Computed values

formula	system	functional	remark	ΔBE(O 1s) vs. O bonded to Mo in MoO2Cl2(g) (adsorbate-free surface work function Φ added) [eV]
clean (111) surface of iridium	O atom (in Cl2MoO; bonded to Mo, and to Ir of the surface) of the adsorbed product of the step MoO2Cl2 → MoOCl2* + O*, adsorbed at an areal density of 0.98/nm²	PBEsol ΔSCF on r2SCAN+rVV10 geometries	not checked against measurements; the product may have lower forms	-2.29